First-principles data

Formula  Space group  Case  Method  Remark  Energy of formation [eV]
As$_{2}$PPd$_{4}$SbSr$_{2}$  #99  neutral As-on-Pd antisite defect (next to 2 As and 2 P), 30-atom supercell, referenced to the pure elements  PBE  -  1.70
Ga3AlN4  P-43m  neutral Ga-on-Al antisite, 32-atom cell, from the pure elements  PET-OMat-S (machine-learned potential)  -  1.85
GaIn$_{2}$P$_{3}$  #156  neutral missing Ga atom, +0.5% biaxial strain in the (0001) plane (cubic {111}), 24-atom supercell, referenced to the pure elements  MACE-MPA-0 (machine-learned potential)  -  2.90
Ga$_{2}$In$_{2}$Se$_{3}$Te  #156  neutral native Te interstitial, 32-atom supercell, referenced to the pure elements  PBE+D3(BJ)  -  2.16
AlCr$_{4}$CuS$_{8}$  #119  neutral Cu-on-S antisite defect (next to 1 Al and 3 Cr), 28-atom supercell, referenced to the pure elements  PBE  -  3.70
NbSi$_{2}$ (niobium disilicide)  #153  neutral H interstitial, in the niobium-rich limit, using a cell of 27 atoms  PBEsol  -  0.56
hcp aluminum  #194  neutral H interstitial, 48-atom supercell, referenced to the pure elements  PBEsol  -  0.57
chalcopyrite magnesium silicon arsenide  -  neutral Li interstitial, 32-atom supercell, referenced to the pure elements  PET-MAD-S 1.6 (machine-learned potential)  -  -0.43
MgAgSb  I-4m2  neutral Ag-on-Mg antisite, under +1.2% of biaxial strain in the (001) plane, 24-atom cell, from the pure elements  PET-MAD-S 1.6 (machine-learned potential)  -  1.07
ordered Al$_{0.5}$Ga$_{0.5}$N  #166  neutral Al-on-Ga antisite defect, 28-atom supercell, referenced to the pure elements  MACE-MPA-0 (machine-learned potential)  -  -2.49
Ag$_{2}$Na  #227  neutral missing Ag atom, in the silver-rich limit, using a cell of 24 atoms  r2SCAN  -  0.78
ordered Si$_{0.5}$Ge$_{0.5}$  #156  neutral Ge-on-Si antisite defect, in the silicon-rich limit, using a cell of 36 atoms  LDA  doubtful  -0.06